Calculated properties

Task: estimate the PBE+D3 result for Mg2CdZn3O6 (Cm) (remark: doubtful).
Answer: orientationally averaged effective hole mass (harmonic average) 0.629 m_e

Q: What does DFT-LDA give for Si5C3Ge2 (C2) (remark: doubtful)?
A: The orientationally averaged effective hole mass (harmonic average) is 0.524 m_e.

Q: What does PBE+D3(BJ) give for α-CsPbI3 (Pm-3m)?
A: The orientationally averaged effective hole mass (harmonic average) is 0.141 m_e.

Task: estimate the r2SCAN+SOC result for vacancy-ordered double perovskite Cs2PtCl6.
Answer: orientationally averaged effective hole mass (harmonic average) 4.682 m_e

Q: What does DFT-LDA give for SnGe2O6 (C2) (remark: doubtful)?
A: The orientationally averaged effective hole mass (harmonic average) is 4.678 m_e.

Task: estimate the GGA-PBEsol result for ScInAl2O6 (Cm) (remark: doubtful).
Answer: orientationally averaged effective hole mass (harmonic average) 3.485 m_e

Task: estimate the DFT-LDA result for Cu3TaSeS3 (R3m).
Answer: orientationally averaged effective hole mass (harmonic average) 0.719 m_e

Task: estimate the rev-vdW-DF2 result for CrSiTe3 (R-3) (remark: doubtful: the result may have an error that comes from the set-up or the analysis).
Answer: orientationally averaged effective hole mass (harmonic average) 0.363 m_e

Task: estimate the r2SCAN+rVV10 result for GeSb2SeTe3 (R3m).
Answer: orientationally averaged effective hole mass (harmonic average) 0.093 m_e

Q: What does PBE+D4 give for ordered Mg0.5Zn0.125Cd0.375Te (R3m)?
A: The orientationally averaged effective hole mass (harmonic average) is 0.224 m_e and the alloy formation enthalpy from the R3m parent compounds MgCdTe2 and MgZnTe2 is 1.246 meV/atom.

Q: What does GGA-PBEsol give for InGaBAl3P6 (Cm)?
A: The orientationally averaged effective hole mass (harmonic average) is 0.321 m_e, the polycrystalline shear modulus in the Voigt-Reuss-Hill approximation is 47.37 GPa, the Young's modulus (Voigt–Reuss–Hill average) is 120.5 GPa, the maximum zone-centre vibrational frequency of the computational cell is 665.0 cm⁻¹ and the alloy formation enthalpy from the Cm parent compounds InGa2Al3P6 and InB2Al3P6 is 27.38 meV/atom.

Q: What does PBE+D3(BJ) give for ordered GeSe1.5S0.5 (Cm) (remark: doubtful)?
A: The orientationally averaged effective hole mass (harmonic average) is 1.417 m_e.

Task: estimate the AM05 result for In2GaAl2N5 (Imm2) (remark: doubtful).
Answer: orientationally averaged effective hole mass (harmonic average) 1.033 m_e

Q: What does RPBE give for BaPbLaPO6 (F-43m) (remark: doubtful)?
A: The orientationally averaged effective hole mass (harmonic average) is 1.998 m_e.

Task: estimate the WC result for Zr3SnC4 (P-43m).
Answer: orientationally averaged effective hole mass (harmonic average) 0.938 m_e

Task: estimate the rev-vdW-DF2 result for a 2D slab of orthorhombic GeSe (2-layer slab) (remark: doubtful).
Answer: orientationally averaged effective hole mass (harmonic average) 0.217 m_e